Q: What does transition-state theory on HSE06-D3(BJ)//r²SCAN+rVV10 give for the reaction N-H* + Ru(cymene)(chd) → N-Ru(cymene)(chd·H)* (Ru(cymene)(chd) = (1,3-cyclohexadiene)(p-cymene)ruthenium) at a full inhibitor layer of acetic acid (bound by AcOH + NH2* → C2H3O2* + NH3; 4.3 per nm²), less one molecule per cell, on a-Si3N4 surface bearing 4.3 NH2 groups and 4.3 NH groups per nm² (1.16 nm² surface unit cell, gas-phase pressure of 10 Pa) (remark: not checked against measurements; a spectator ligand has slipped on or left its metal; an unconfirmed saddle; its edge-sharing tetrahedra may be unusually reactive; one patch of a glass that a learned potential made; the slab has a lower form; with estimated vibrations)?
A: The Arrhenius activation energy for reaction from the adsorbed state (250 °C) is 2.43 eV, the log k (base 10, k in s⁻¹) for the surface reaction from the adsorbed state at 250 °C is -9.2, the log k_b (base 10, backward reaction, s⁻¹) at 250 °C is 4.2 and the log10 of the forward rate per site in s⁻¹ at 250 °C, ignoring the reverse reaction is -15.0.

Task: estimate the PBEsol + non-self-consistent spin-orbit coupling on rescaled r²SCAN geometries result for a freestanding 4 nm (110) film of rhodium aluminide in Pm-3m (conduction along [001] at 300 K, 19 atomic planes thick) (remark: not checked against measurements).
Answer: ballistic conductance per width G/W at -0.2 eV relative to the Fermi level 22.2 G₀/nm, ballistic conductance per width G/W at -0.1 eV relative to the Fermi level 23.6 G₀/nm, ballistic conductance per width G/W at +0.1 eV relative to the Fermi level 26.4 G₀/nm and ballistic conductance per width G/W at +0.2 eV relative to the Fermi level 30.3 G₀/nm

Task: estimate the LC-ωPBE-D3(BJ)/SMD//B3LYP-D4 with no outer waters result for the aqueous conversion of [Hg(H2O)6]²⁺ (octahedral, singlet) to [Hg(H2O)7]²⁺ (capped octahedral, singlet) (balanced with H2O(l)) (remark: not checked against measurements).
Answer: standard free energy change ΔG° at 25 °C 9.9 kJ mol⁻¹

Task: estimate the r2SCAN meta-GGA result for an In atom (neighbours O at 2.10, 2.11, 2.12, 2.12 and 2.29 Å; nearest metal Ga at 3.33 Å; 2.24 Å from the defect) at an O vacancy (charge +2; the missing O was bonded to 3 In and 1 Ga; nearest metals In at 2.0 Å, In at 2.2 Å, Ga at 2.8 Å, In at 2.8 Å and In at 3.5 Å) in amorphous InGaZnO4 (cooled at 270 K/ps) (remark: such values missed their lab check, which had only other elements; a learned potential made the glass; the structure isn't a minimum in HSE06; includes a lasting rearrangement of the glass).
Answer: C_Q(¹¹⁵In) 173 MHz and EFG asymmetry parameter η 0.86

Q: What does r²SCAN+rVV10 give for an M-phase (P21/c) Hf0.5Zr0.5O2 (-111) film with 5 layers of metal ions and vacuum on both sides (Hf/Zr alternating plane by plane, after adsorption of 3 HCl per side per 44 Å² cell) (remark: not checked against measurements; sensitive to the arrangement of H)?
A: The magnitude of the vacuum-level step across the film is 0.00 eV and the IE shift vs. bare film (from bulk E_v, avg. of both faces) is 1.53 eV.

Task: estimate the GGA-PBEsol result for the N-doped Σ9 (221)[1-10] symmetric tilt grain boundary in fcc Rh (solute coverage of 1.15 nm⁻²) (remark: the same calculation in r2SCAN missed its lab check).
Answer: min. E_seg, E(most stable segregation site) − E(most stable site in bulk Rh) -1.09 eV

Q: What does unimolecular rate theory on PBE0-D3(BJ) give for gaseous MoOCl3 (partial pressure 10 Pa in 100 Pa of N2) (remark: the same calculation in ωB97M-V missed its lab check on main-group rates; faster routes may be missing)?
A: The decadic logarithm of the maximum total rate coefficient for single-step unimolecular decomposition in s⁻¹ at 100 °C is -29.6, the decadic logarithm of the maximum total rate coefficient for single-step unimolecular decomposition in s⁻¹ at 200 °C is -19.8, the decadic logarithm of the maximum total rate coefficient for single-step unimolecular decomposition in s⁻¹ at 300 °C is -13.9, the decadic logarithm of the maximum total rate coefficient for single-step unimolecular decomposition in s⁻¹ at 400 °C is -9.9 and the temperature giving an upper bound of 0.01 s⁻¹ on the total first-order rate constant for one-step unimolecular decomposition is 780 °C.

Q: What does r²SCAN + a Boltzmann size-effect model give for D022 titanium trialuminide ((111) surface orientation, [1-10] transport direction, no grain boundaries, purely diffuse surface scattering, D0_22-ordered tetragonal phase) (remark: not checked against measurements; its bulk resistivity comes from a calculation that missed its lab check)?
A: The square-wire resistivity at 295 K and 5 nm linewidth is 27.0 micro-ohm cm, the square-wire resistivity at 295 K and 10 nm linewidth is 18.1 micro-ohm cm and the square-wire resistivity at 295 K and 20 nm linewidth is 13.5 micro-ohm cm.

Q: What does rev-vdW-DF2 give for the decomposition of chemisorbed or physisorbed CH2NH to surface-bound CHNH and H on Si/Ti-terminated Ti5Si3(0001) (remark: not checked against measurements; the program warned about an electronic state)?
A: The reaction energy with each species adsorbed separately is -1.54 eV.

Task: estimate the HSE06 on r²SCAN+rVV10 geometries result for lanthanum- and silicon-doped Pca2_1 Hf0.5Zr0.5O2 with the two dopants on 6.25% and 3.12% of the cation sites respectively and 1.56% of the O sites vacant for charge compensation (σ = 0, Zr15Hf14La2SiO63 SQS (one configuration), homogeneous P reversal through P4_2/nmc) (remark: includes an atom's hop to another site).
Answer: computed bandgap (at the transition state) 5.50 eV

Q: What does r²SCAN ΔSCF on r²SCAN+rVV10 geometries give for a Zr atom (in Cl3Zr; bonded to 3 Cl, and to 3 O of the surface) of the adsorbed product of the step O-H* + ZrCl4 → O-ZrCl3* + HCl on hydroxylated (-111) surface of monoclinic HfO2 with 2.3 terminal and 2.3 bridging OH groups per nm² (at a coverage of 0.76/nm²) (remark: its lab check passed, but had no case like this; its calibration, in a metal, may not carry over; the product may have lower forms; less sure for a transition metal in a compound)?
A: The Zr 3d5/2 binding energy (referenced to the vacuum level of the adsorbate-free surface, calibrated to one measured line) is 187.22 eV.

Task: estimate the r²SCAN+rVV10 with spin–orbit coupling result for single F adatom on a freestanding 1T-HfS2 monolayer (remark: a shallow level, mostly set by the cell's size; depends on the cell's size; one charge is never the lowest in HSE06 (negative U); such values missed their lab check).
Answer: (0/-1) thermodynamic transition level above the valence band edge 0.22 eV, (0/-1) thermodynamic transition level below the conduction band edge 1.34 eV and (0/-1) transition level referenced to vacuum -6.42 eV

Task: estimate the ωB97X-D3(BJ) result for gaseous TeH(SiMe3)⁻ (doublet, anion of: hydrido(trimethylsilyl)tellurium) (remark: the ion is at best metastable).
Answer: net atomic charge of tellurium in the Hirshfeld scheme -0.51 e, charge from Hirshfeld population analysis on the lone H bound to the central Te -0.18 e, Hirshfeld charge on the trimethylsilyl ligand -0.31 e, Hirshfeld spin on Te 0.41, Hirshfeld spin population on the terminal H atom bonded to the central Te 0.49 and Hirshfeld spin population on the trimethylsilyl ligand 0.10

Q: What does transition-state theory on rev-vdW-DF2//r²SCAN+rVV10 give for the reaction SiHCl3(g) → SiCl3* + H* (dissociative adsorption; SiCl3 goes to the C atom and H to the Si atom) at an atom of a step's edge and a top atom bonded to it (bare Si and bare C) on otherwise H-terminated 4H-SiC(000-1) with bilayer steps (2.62 nm² slab cell) (remark: r2SCAN+rVV10 missed its lab check on barriers)?
A: The log10 of the gas-surface reaction rate in s⁻¹ per free site at a reactant gas pressure of 1 Torr and 1100 °C is 2.1, the log10 of the gas-surface reaction rate in s⁻¹ per free site at a reactant gas pressure of 1 Torr and 1350 °C is 2.1, the log10 of the gas-surface reaction rate in s⁻¹ per free site at a reactant gas pressure of 1 Torr and 1600 °C is 2.1, the log₁₀ of the first-order rate constant for reaction from the adsorbed state, in s⁻¹, at 1100 °C is 11.4 and the log₁₀ of the first-order rate constant for reaction from the adsorbed state, in s⁻¹, at 1350 °C is 11.5.

Task: estimate the DLPNO-CCSD(T)/CBS//B3LYP-D4 plus ωB97M-V/SMD solvation result for the aqueous cleavage of the Si-H bond of Si(GeH3)F2-H (a cluster model of SiGe) by F⁻ (3 further explicit waters, etchant at 1 mol/L, associative path) (remark: this method missed its lab check; the change with temperature is unreliable).
Answer: log10 k (Eyring, per bond, k in s⁻¹, 80 °C, 1 M etchant) -1.4

Q: What does r2SCAN meta-GGA give for an O atom (bonded to 2 Ga and 2 Zn at 1.90 to 2.03 Å) in amorphous In-Ga-Zn oxide (In:Ga:Zn = 1:3:2) (defect-free, quenched sample 7) (remark: such values missed their lab check; a learned potential made the glass)?
A: The NQCC C_Q for ¹⁷O is -2.02 MHz and the EFG asymmetry parameter η is 0.29.